First-principles data

Calculations on LaScO3/KNbO3 (substrate: LaScO3(001)) with a dielectric-dependent hybrid + SOC (remark: this method failed a lab check: barrier for electrons) yield an electron barrier from the first layer into the second of -3.105 eV. Calculations on Cu3Au(111)/CaF2(110) (fluorite structure) with r2SCAN+rVV10 (remark: this method failed a lab check: a work of adhesion's change between two substrates) yield a work of separation of 0.48 J/m², a work of adhesion (at most twice the metal's surface energy) of 0.48 J/m² and a contact angle of 135 degrees. With HSE06 + SOC, we obtain for Zn0.125Mg0.875Se0.5Te0.5/ZnMgTe (Zn content 68.75%) (substrate: GaSb(001)) an electron barrier from the first layer into the second of 0.241 eV, a hole barrier from the first layer into the second of -0.728 eV, a calculated first layer's gap of 2.698 eV and a calculated second layer's gap of 2.211 eV. Calculations on P63mc CdS(11-20) on C2/c ZnSiO3(110) with r2SCAN+rVV10 yield a work of separation of 0.75 J/m², a shortest distance across of 2.18 Å and an interface dipole of -0.81 eV. With r2SCAN+rVV10 with HSE06 band edges, we obtain for MoP(10-11) (P-6m2)/As2S3(010) (P2_1/c) (remark: this method failed a lab check: a barrier's change between two metals on one substrate) an electron barrier of 1.39 eV and a hole barrier of 1.32 eV. With r2SCAN+rVV10, we obtain for a BaTiO3(11-20) (R3m)/Ca2PI(10-14) (R-3m) stack a work of separation of 0.93 J/m², a shortest distance across of 2.17 Å and an interface dipole of 0.19 eV. Calculations on Pnma InSbS3(001) on P-3m1 Tm2O2S(01-11) with r2SCAN+rVV10 with HSE06 band edges (remark: 4f levels left out) yield a valence offset (film less substrate) of 0.01 eV and a conduction offset (film less substrate) of -1.97 eV. Calculations on P4/nmm PrOCl(001) on P-6m2 InSe(0001) with r2SCAN+rVV10 with HSE06 band edges (remark: 4f levels left out) yield a valence offset (film less substrate) of -2.28 eV and a conduction offset (film less substrate) of 2.51 eV. Calculations on P41212 Ti5Si4(001) on F-43m ThNiSn(100) with r2SCAN+rVV10 (remark: this method failed a lab check: work of separation) yield a work of separation of 3.29 J/m². With r2SCAN+rVV10 with HSE06 band edges, we obtain for Nb3Te(111) (Pm-3n)/Cu2MgSiS4(010) (Pmn2_1) (remark: this method failed a lab check: a barrier's change between two metals on one substrate) an electron barrier of 1.45 eV and a hole barrier of 1.66 eV. With r2SCAN+rVV10, we obtain for P6/mmm HfB2(11-20) on P-1 CaGe2O5(100) (remark: this method failed a lab check: work of separation) a work of separation of 2.26 J/m². Calculations on Na(110)/TaN(110) (rock salt structure) with r2SCAN+rVV10 yield a spacing of 1.83 Å. With r2SCAN+rVV10 with HSE06 band edges, we obtain for α-In2Se3 monolayer (tetrahedral In down) in contact with Ta(111) (remark: the sheet didn't stay whole; this method failed a lab check: a barrier's change between two contacts, against spectra) an electron barrier of -0.111 eV and a hole barrier of 1.649 eV. With r2SCAN+rVV10, we obtain for a PbCl2(100) (Pnma)/InSb(100) (F-43m) stack a shortest distance across of 2.67 Å. With r2SCAN+rVV10, we obtain for a CaMg2Sb2(0001) (P-3m1)/InGaP2(100) (P-4m2) [zincblende (110)] stack a work of separation of 0.91 J/m², a shortest distance across of 2.48 Å and an interface dipole of -1.22 eV. With r2SCAN meta-GGA, we obtain for C in place of Si at the interface of TiN(001) on Si(001) (1.35×10¹⁴ per cm²) (remark: an idealized interface; this method failed its lab check) an electron barrier of 0.38 eV and a hole barrier of 0.40 eV. With r2SCAN with HSE06 band edges, we obtain for largely disordered Sc3Os on ZrO2, with 4.5 interfacial O atoms per nm² (remark: a learned potential made the glass; doubtful) a hole barrier of 4.437 eV. With r2SCAN meta-GGA, we obtain for a Pt2Ge/ZnO(10-10) Schottky contact an interface energy of 1.01 J/m². With r2SCAN+rVV10, we obtain for a Ta2GaC(0001) (P6_3/mmc)/ZrS2(0001) (P-3m1) stack a shortest distance across of 2.38 Å and an interface dipole of -0.45 eV. Calculations on a Ru2Si/Si(110) Schottky contact, with Ga segregation with r2SCAN with HSE06 band edges (remark: this method failed its lab check) yield an electron barrier of 0.66 eV and a hole barrier of 0.46 eV. With r2SCAN+rVV10, we obtain for GaS monolayer in contact with Cu(110) a unrelaxed work of separation of 0.746 J/m², a spacing of 2.181 Å, a work function of the contact of 4.469 eV and a change of vacuum level on adding the sheet of -0.384 eV. With r2SCAN+rVV10, we obtain for WSe2 monolayer in contact with Pt(110) a unrelaxed work of separation of 1.521 J/m², a spacing of 2.323 Å, a work function of the contact of 5.363 eV and a change of vacuum level on adding the sheet of -0.910 eV. Calculations on the GaN/Sc0.8Ti0.2O1.6 interface with r2SCAN with hybrid band edges (remark: a learned potential made the glass; this method failed a lab check: barrier for electrons) yield an electron barrier of 1.505 eV. With r2SCAN+rVV10 with HSE06 band edges, we obtain for the Cs2TeBr6(100) (Fm-3m)/Cu3VSe4(100) (P-43m) heterointerface a valence offset (film less substrate) of -1.24 eV and a conduction offset (film less substrate) of -0.50 eV.